At the RPBE//rev-vdW-DF2 level, the reaction Ir(C2H4)2(acac)* → Ir(C2H4)(acac)* + C2H4* on Ir(111) precovered with 2.5 acac per nm² (1.61 nm² cell, acac: acetylacetonate) (remark: the barrier may be far too high, as the path may not begin at the reactant's lowest pose) shows a transition-state energy relative to the gas-phase reactant of 5.04 eV.
At the optB88-vdW//rev-vdW-DF2 level, the reaction (CH3)2NNH2* → N(CH3)2* + NH2* on Mo(110) precovered with 1.1 PhMe per nm² (1.75 nm² cell) (remark: the same calculation in rev-vdW-DF2 missed its lab check on clean surfaces' barriers; any barrier to entering the layer is left out) shows a transition-state energy relative to the gas-phase reactant of -1.31 eV.
According to optB88-vdW//rev-vdW-DF2, the reaction Rh(CH2CHCHCH2)(Cp)* → Rh(CH2CHCHCH)(Cp)* + H* on Rh(111) precovered with 10.2 O per nm² (1.57 nm² cell) (remark: the same calculation in rev-vdW-DF2 missed its lab check on clean surfaces' barriers; any barrier to entering the layer is left out) has a transition-state energy relative to the gas-phase reactant of -0.21 eV.
According to r2SCAN+rVV10//rev-vdW-DF2, NH$_{3}$* → NH$_{2}$* + H* on Ru(10-15) at a p-cymene precoverage of 0.6 nm⁻² (1.69 nm² cell, cymene: p-cymene) (remark: the same calculation in rev-vdW-DF2 missed its lab check on clean surfaces' barriers; the barrier may be too high, as the path starts above the reactants' lowest state; the search may have missed a lower arrangement of the layer; any barrier to entering the layer is left out) has a transition-state energy relative to the gas-phase reactant of -0.42 eV.
At the optB88-vdW//rev-vdW-DF2 level, the reaction SiH3CH3* → SiH2CH3* + H* on Si-terminated CoSi2(111) precovered with 3.6 CO per nm² (1.12 nm² cell) (remark: the same calculation in rev-vdW-DF2 missed its lab check on clean surfaces' barriers; any barrier to entering the layer is left out) shows a transition-state energy relative to the gas-phase reactant of 0.23 eV.
At the rev-vdW-DF2 level, SiH$_{3}$CH$_{3}$(a) → SiH$_{2}$CH$_{3}$(a) + H(a) on Si-terminated t-WSi$_{2}$(112) predosed to a coverage of 16.9 F atoms/nm² (1.24 nm² cell) (remark: this method missed its lab check on clean surfaces' barriers; the layer has a lower arrangement that the search missed; the surface itself rearranges; counts from the reactant's rearranged layer; the top may be too high, as its layer is in a higher form than the reactant's; may include a further rebuilding of the surface) shows a transition-state energy relative to the gas-phase reactant of 1.53 eV.
According to RPBE//rev-vdW-DF2, SiBr$_{3}$N(CH$_{3}$)$_{2}$* → N(CH$_{3}$)$_{2}$* + SiBr$_{3}$* on Si-terminated Mo$_{5}$Si$_{3}$(110) (remark: only an estimate, as no saddle converged; further bonds break past the saddle) has a transition-state energy relative to the gas-phase reactant of 0.71 eV.
According to r2SCAN+rVV10//rev-vdW-DF2, the reaction Ru(Me-amd)2(CO)2* → Ru(CH3NC(CH3)NCH2)(Me-amd)(CO)2* + H* on Al-terminated RuAl(100) precovered with 1.9 Me-amd per nm² (1.61 nm² cell, Me-amd: N,N'-dimethylacetamidinate) (remark: the same calculation in rev-vdW-DF2 missed its lab check on clean surfaces' barriers; any barrier to entering the layer is left out) has a transition-state energy relative to the gas-phase reactant of -0.63 eV.
According to optB88-vdW//rev-vdW-DF2, the reaction Cu(hfac)(cod)* → Cu(hfac)* + cod* on Al-terminated θ-CuAl2(001) precovered with 21.9 Cu per nm² (1.83 nm² cell, cod: 1,5-cyclooctadiene, hfac: hexafluoroacetylacetonate) (remark: the same calculation in rev-vdW-DF2 missed its lab check on clean surfaces' barriers; the barrier may be far too high, as the path may not begin at the reactant's lowest pose; counts from the reactant's rearranged layer; the top may be too high, as its layer is in a higher form than the reactant's; the layer is metastable; only an estimate, as no saddle converged) has a transition-state energy relative to the gas-phase reactant of -1.88 eV.
At the RPBE//rev-vdW-DF2 level, the reaction Ti(N(CH3)2)2Cl2* → Ti(N(CH3)2)Cl2* + N(CH3)2* on Si-terminated C54-TiSi2(111) precovered with 13.9 H per nm² (1.36 nm² cell) (remark: the surface itself rearranges; the layer rearranges into a higher form than its reference, and a lower one may exist; may include a further rebuilding of the surface; getting through the layer probably has a higher barrier) shows a transition-state energy relative to the gas-phase reactant of 1.95 eV.